Calculated properties

Task: estimate the r2SCAN result for Sr₂Rh₃ZnSn₄ [P4̄m2, #115].
Answer: optical reflectivity R at 450 nm 47 %, optical reflectivity R at 550 nm 53 %, optical reflectivity R at 633 nm 54 % and optical reflectivity R at 650 nm 55 %

Q: What does r2SCAN give for MnFeB₂ [Pmn2₁, #31]?
A: The optical reflectivity R at 450 nm is 48 %, the optical reflectivity R at 550 nm is 54 %, the optical reflectivity R at 633 nm is 57 % and the optical reflectivity R at 650 nm is 58 %.

Q: What does r2SCAN give for TiV₂Pt [P4₂/mmc, #131]?
A: The optical reflectivity R at 450 nm is 61 %, the optical reflectivity R at 550 nm is 65 %, the optical reflectivity R at 633 nm is 67 % and the optical reflectivity R at 650 nm is 68 %.

Q: What does r2SCAN give for SrAuAl2 [Cmcm]?
A: The optical reflectivity R at 450 nm is 50 %, the optical reflectivity R at 550 nm is 47 %, the optical reflectivity R at 633 nm is 48 % and the optical reflectivity R at 650 nm is 49 %.

Q: What does r2SCAN give for Mg₄TaNb₃N₈ [R3̄m, #166]?
A: The optical reflectivity R at 450 nm is 31 %, the optical reflectivity R at 550 nm is 19 %, the optical reflectivity R at 633 nm is 14 % and the optical reflectivity R at 650 nm is 27 %.

Q: What does r2SCAN give for Rh₇Al [Fm3̄m, #225]?
A: The optical reflectivity R at 450 nm is 73 %, the optical reflectivity R at 550 nm is 79 %, the optical reflectivity R at 633 nm is 81 % and the optical reflectivity R at 650 nm is 81 %.

Task: estimate the r2SCAN result for La₂Pd₃GaSn₄ [P4̄m2, #115].
Answer: optical reflectivity R at 450 nm 49 %, optical reflectivity R at 550 nm 52 %, optical reflectivity R at 633 nm 56 % and optical reflectivity R at 650 nm 57 %

Task: estimate the r2SCAN result for Lu₂Pd₂Pb [P4/mbm, #127].
Answer: optical reflectivity R at 450 nm 55 %, optical reflectivity R at 550 nm 56 %, optical reflectivity R at 633 nm 55 % and optical reflectivity R at 650 nm 56 %

Q: What does r2SCAN give for ScZrIrPd [F4̄3m, #216]?
A: The optical reflectivity R at 450 nm is 30 %, the optical reflectivity R at 550 nm is 41 %, the optical reflectivity R at 633 nm is 57 % and the optical reflectivity R at 650 nm is 58 %.

Q: What does r2SCAN give for Sn [I4/m, #87]?
A: The optical reflectivity R at 450 nm is 84 %, the optical reflectivity R at 550 nm is 86 %, the optical reflectivity R at 633 nm is 87 % and the optical reflectivity R at 650 nm is 87 %.

Task: estimate the r2SCAN+rVV10 result for ZnGa₃Sb₄ [I4̄2m, #121].
Answer: optical reflectivity R at 450 nm 36 %, optical reflectivity R at 550 nm 35 %, optical reflectivity R at 633 nm 34 % and optical reflectivity R at 650 nm 32 %

Q: What does r2SCAN+rVV10 give for La₄SbS₃ [Pmmm, #47]?
A: The optical reflectivity R at 450 nm is 24 %, the optical reflectivity R at 550 nm is 19 %, the optical reflectivity R at 633 nm is 17 % and the optical reflectivity R at 650 nm is 17 %.